Calculated properties

[DFT-PBEsol] amorphous SiO2 surface model (OH coverage = 4.1 nm⁻²), band of the bend of OH bonded to Si (mixed with the Si-O stretch of OH bonded to Si; motion of the slab's own bonds; the highest in wavenumber of 4 such; one mode per cell) at the reacting site after the step O-H* + O-MoCl4* → (O)2MoCl3* + HCl (earlier: MoCl5 binds at O-H and loses Cl as HCl), 1.5 nm² cell (remark: not checked against measurements; one small patch, and a learned potential made the glass; the product may have lower forms): infrared intensity (per cell, field normal to the surface) = 49 km/mol
[rev-vdW-DF2] Si(001)-(2×1) slab with the remaining surface sites passivated by hydrogen, band of the Si-Cl stretch of Cl bonded to Si (mixed with the motion of the slab's own bonds; 2 modes per cell) at the reacting site after the step SiH2Cl2(g) → SiH2Cl* + Cl* (at the two atoms of one dimer (bare Si and bare Si)), 2.4 nm² cell (remark: not checked against measurements; the product may have lower forms): infrared intensity (per cell, field normal to the surface) = 32 km/mol